DFT results

With r2SCAN molecular dynamics, we obtain for one impact of a neutral 25 eV Ar atom on (2×1)-reconstructed germanium (100) surface with one chlorine atom bonded to each dimer atom (along the normal, straight-in line passing 0.90 Å from Cl (z = +2.0 Å) and 0.65 Å from Ge (z = 0), z from the top, slab at 0 K, depth convention positive below the host's highest atom) (remark: one trajectory, not a mean) an instantaneous slab kinetic energy (t = 37.5 fs) of 13.68 eV, an instantaneous slab kinetic energy (t = 48.2 fs) of 14.55 eV, an instantaneous slab kinetic energy (t = 70.5 fs) of 11.69 eV, an instantaneous slab kinetic energy (t = 116.8 fs) of 12.39 eV, an instantaneous slab kinetic energy (t = 137.2 fs) of 11.71 eV and an instantaneous slab kinetic energy (t = 179.8 fs) of 7.63 eV. With r2SCAN molecular dynamics, we obtain for one impact of a neutral 25 eV Ar atom on isolated graphene monolayer (perpendicular incidence, nominal impact point 0.1 Å from the midpoint of the top layer's widest interatomic gap, incidence axis 1.32 and 1.36 Å from C atoms in that layer, T<sub>s</sub> = 0 K, depth zero at the host's topmost atom and increasing into the bulk) (remark: one trajectory, not a mean) an instantaneous slab kinetic energy (t = 71.4 fs) of 13.51 eV and an instantaneous slab kinetic energy (t = 113 fs) of 11.60 eV. Calculations on one impact of a neutral 50 eV Ar atom on Si(111) fully capped with H on top Si sites, 7.8 nm⁻² of which have been exchanged for F (along the normal, straight-in line passing 1.72 Å from F (z = +1.6 Å) and 1.72 Å from Si (z = 0), z from the top, slab at 0 K, depth convention positive below the host's highest atom) with r2SCAN molecular dynamics (remark: one trajectory, not a mean) yield an instantaneous slab kinetic energy (t = 0.8 fs) of 0.00 eV, an instantaneous slab kinetic energy (t = 5 fs) of 0.00 eV, an instantaneous slab kinetic energy (t = 9.2 fs) of 0.01 eV, an instantaneous slab kinetic energy (t = 13.4 fs) of 0.19 eV, an instantaneous slab kinetic energy (t = 17.7 fs) of 1.13 eV and an instantaneous slab kinetic energy (t = 22.1 fs) of 2.33 eV. Calculations on one impact of a neutral 25 eV F atom on MoS<sub>2</sub> in the monolayer limit (along the surface normal, aim point offset 0.1 Å from the uppermost Mo atom, line of flight 1.77 Å from a top-layer S and 1.80 Å from a second top-layer S, substrate at 0 K, depths positive below the host's highest atom, negative above) with r2SCAN molecular dynamics (remark: one trajectory, not a mean) yield an instantaneous slab kinetic energy (t = 25.1 fs) of 10.31 eV, an instantaneous slab kinetic energy (t = 32.8 fs) of 12.48 eV, an instantaneous slab kinetic energy (t = 39.5 fs) of 9.53 eV, an instantaneous slab kinetic energy (t = 46.4 fs) of 8.24 eV, an instantaneous slab kinetic energy (t = 60.6 fs) of 7.11 eV and an instantaneous slab kinetic energy (t = 68 fs) of 5.87 eV. With r2SCAN molecular dynamics, we obtain for one impact of a neutral 15 eV Ar atom on unterminated amorphous InGaZnO<sub>4</sub> (impinging along the normal, 0.1 Å off the middle of the widest gap between top atoms, lateral distances 1.13 Å to O sitting 1.8 Å below the top and 1.83 Å to Zn sitting 2.4 Å below the top, 0 K slab, depths referenced to the host's top atom (positive below, negative above)) (remark: the total energy wasn't well conserved; one trajectory, not a mean; a learned potential made the glass) an instantaneous slab kinetic energy (t = 58 fs) of 3.26 eV, an instantaneous slab kinetic energy (t = 87.4 fs) of 4.63 eV, an instantaneous slab kinetic energy (t = 165.4 fs) of 4.51 eV, an instantaneous slab kinetic energy (t = 228.4 fs) of 4.45 eV, an instantaneous slab kinetic energy (t = 270.4 fs) of 3.98 eV and an instantaneous slab kinetic energy (t = 312.4 fs) of 4.35 eV. With r2SCAN molecular dynamics, we obtain for one impact of a neutral 50 eV Ar atom on α-cristobalite SiO<sub>2</sub>(101) surface with 4.9 F atoms per nm² (incidence normal to the surface, impact site 0.1 Å from the uppermost Si atom, passing 0.72 Å from F sitting 1.3 Å above the top and 0.10 Å from Si sitting 0.1 Å below the top, target at 0 K, depths relative to the host's topmost atom, positive down) (remark: one trajectory, not a mean) an instantaneous slab kinetic energy (t = 209.9 fs) of 16.13 eV. Calculations on one impact of a neutral 35 eV Ar atom on Si<sub>0.5</sub>Ge<sub>0.5</sub>(100)-(2×1):Cl surface with one Cl bonded to each dimer atom (0° incidence, aimed 0.1 Å from the midpoint of the widest opening between the uppermost atoms, line of flight 1.85 Å from a Ge atom lying 1.2 Å beneath the top and 0.23 Å from another Ge atom lying 2.5 Å beneath the top, T<sub>slab</sub> = 0 K, depths below the topmost host atom (negative above)) with r2SCAN molecular dynamics (remark: one trajectory, not a mean) yield an instantaneous slab kinetic energy (t = 234.2 fs) of 3.87 eV, an instantaneous slab kinetic energy (t = 276.2 fs) of 4.66 eV and an instantaneous slab kinetic energy (t = 360.2 fs) of 4.09 eV. Calculations on one impact of a neutral 25 eV H atom on monolayer of WSe2 (incident along the normal, aimed at a point 0.1 Å from the highest W atom, on a line that passes 1.84 Å from Se at the top and 1.87 Å from Se at the top, slab at 0 K, depths below the host's highest atom, negative above it) with r2SCAN molecular dynamics (remark: one trajectory, not a mean) yield an instantaneous slab kinetic energy (t = 0.1 fs) of 0.00 eV, an instantaneous slab kinetic energy (t = 1 fs) of 0.00 eV, an instantaneous slab kinetic energy (t = 1.9 fs) of 0.00 eV, an instantaneous slab kinetic energy (t = 2.9 fs) of 0.00 eV, an instantaneous slab kinetic energy (t = 3.8 fs) of 0.00 eV and an instantaneous slab kinetic energy (t = 4.7 fs) of 0.00 eV.